First-principles data

Compound; Symmetry; experimental value; Theory; Remark; K/G; Compressional wave velocity [km s⁻¹]; Sound velocity vT (shear mode) [km s⁻¹]; Debye velocity [km s⁻¹]; T_Debye [K]; Lower limit of lattice thermal conductivity [W/m-K]
KTaV2O8; Pnma; -; r²SCAN; -; 1.48; 3.54; 2.11; 2.34; 281; 0.71
GeIrS3; P21/m; -; r²SCAN+rVV10; metallic, and in good metals electrons carry most of the heat; 1.80; 3.71; 2.10; 2.33; 262; 0.62
SrIrCuAl5; Imm2; -; r²SCAN; metallic, and in good metals electrons carry most of the heat; 1.48; 5.45; 3.25; 3.60; 406; 0.95
Ag2Zn2F7; Fd-3m; -; r²SCAN; metallic, and in good metals electrons carry most of the heat; 4.07; 4.83; 2.08; 2.35; 300; 0.92
CaGeSi; R3m; -; r²SCAN; metallic, and in good metals electrons carry most of the heat; 1.26; 6.15; 3.82; 4.21; 440; 0.95
ZrCo5B2; Immm; -; r²SCAN; metallic, and in good metals electrons carry most of the heat; 2.17; 6.55; 3.50; 3.91; 530; 1.6
CaSc2Ag3; P4/mmm; -; r²SCAN; metallic, and in good metals electrons carry most of the heat; 2.40; 4.23; 2.19; 2.45; 263; 0.62
WMnCo; Imma; -; r²SCAN; metallic, and in good metals electrons carry most of the heat; 1.46; 5.94; 3.55; 3.93; 505; 1.3
CdGa2Te2Se2; C2; -; r²SCAN+rVV10; -; 1.89; 3.40; 1.90; 2.11; 205; 0.43
CAS2 (CaAl2Si2O8); P-3c1; "CaAl2Si2O8 (P-1): Debye temperature 546 K (298 K, from elastic constants); CaAl2Si2O8 (plagioclase, P-1): longitudinal speed of sound 7.29 km/s (polycrystal), transverse speed of sound 3.85 km/s (polycrystal)"; r²SCAN; -; 2.12; 7.86; 4.23; 4.72; 601; 1.7
Mg3Rh4Zn; R-3m; -; r²SCAN; metallic, and in good metals electrons carry most of the heat; 2.05; 5.43; 2.95; 3.30; 404; 1.1
YPt5; P6/mmm; -; r²SCAN; metallic, and in good metals electrons carry most of the heat; 2.56; 4.39; 2.23; 2.50; 283; 0.72